First-principles data

## ScPd6Sb2 (scandium palladium antimonide) (space group C2/m)
r2SCAN results
single-crystal elastic constant C44: 44.1 GPa
single-crystal elastic constant C55: 23.8 GPa
single-crystal elastic constant C66: 37.7 GPa
single-crystal elastic constant C15: 7.9 GPa
single-crystal elastic constant C25: 3.5 GPa
single-crystal elastic constant C35: -16.0 GPa

## Mg3Zr2TiN6 (magnesium zirconium titanium nitride) (space group C2/m)
r2SCAN results
single-crystal elastic constant C46: 37.7 GPa

## AgRhF4 (silver rhodium fluoride) (space group C2/c)
r2SCAN results
single-crystal elastic constant C11: 107 GPa
single-crystal elastic constant C12: 32.6 GPa
single-crystal elastic constant C13: 46.7 GPa
single-crystal elastic constant C22: 40.8 GPa
single-crystal elastic constant C23: 28.8 GPa
single-crystal elastic constant C33: 65.8 GPa

## CaMg3Pd2 (space group P6/mmm)
r2SCAN results
single-crystal elastic constant C11: 86.7 GPa
single-crystal elastic constant C12: 34.6 GPa
single-crystal elastic constant C13: 47.4 GPa
single-crystal elastic constant C33: 124 GPa
single-crystal elastic constant C44: 35.9 GPa

## SrRhP2O8 (space group C2/m)
r2SCAN results
single-crystal elastic constant C46: -9.3 GPa

## LaYNi2Si4 (lanthanum yttrium nickel silicide) (space group Amm2)
r2SCAN results
single-crystal elastic constant C11: 224 GPa
single-crystal elastic constant C12: 62.7 GPa
single-crystal elastic constant C13: 92.3 GPa
single-crystal elastic constant C22: 188 GPa
single-crystal elastic constant C23: 87.2 GPa
single-crystal elastic constant C33: 205 GPa

## ordered La2BiSb0.5As0.5 (space group P2/m)
r2SCAN+rVV10 results
single-crystal elastic constant C44: 48.6 GPa
single-crystal elastic constant C55: 48.6 GPa
single-crystal elastic constant C66: 35.1 GPa
single-crystal elastic constant C15: -18.3 GPa
single-crystal elastic constant C25: 18.4 GPa
single-crystal elastic constant C35: 0.2 GPa

## Sr3Pd4Al2 (space group C2/m)
r2SCAN results
single-crystal elastic constant C44: 29.2 GPa
single-crystal elastic constant C55: 19.9 GPa
single-crystal elastic constant C66: 21.7 GPa
single-crystal elastic constant C15: -2.8 GPa
single-crystal elastic constant C25: 1.3 GPa
single-crystal elastic constant C35: 2.2 GPa